Q: What does PET-OMat-S (machine-learned potential) give for rhombohedral Ba$_{8}$Ir$_{4}$Cu$_{3}$Au (R3m)?
A: The ΔE$_{mix}$ vs. R3m Ba$_{2}$IrCu and R3m Ba$_{2}$IrAu is 6.065 meV atom⁻¹.